crystal; space group; method; result
Ca2AgIn8; P4/mmm; DFT-r2SCAN; "nearest-neighbour Ag–In distance 2.87 Å; first-neighbor distance r(In–In) 3.18 Å; nearest-neighbour Ca–In distance 3.27 Å"
Pt2InGe2; C2/m; DFT-r2SCAN; "Pt 5d projected DOS at the Fermi level (states/eV per Pt atom) 0.18; In 5s projected DOS at the Fermi level (states/eV per In atom) 0.084; In 5p projected DOS at the Fermi level (states/eV per In atom) 0.22; Ge 4s projected DOS at the Fermi level (states/eV per Ge atom) 0.043; Ge 4p projected DOS at the Fermi level (states/eV per Ge atom) 0.15"